AlH(CH3)Cl adsorbed on the Al/Rh-terminated RhAl(110) surface by rev-vdW-DF2 → closest Al(ads)–Rh(surf) contact 2.51 angstrom, shortest Al-Al bond length at the adsorbate/surface interface 2.85 angstrom, closest Cl(ads)–Al(surf) contact 2.49 angstrom, closest H(ads)–Rh(surf) contact 1.65 angstrom, aluminum–carbon bond length in the adsorbate 1.96 angstrom, carbon–hydrogen bond length in the adsorbate 1.10 angstrom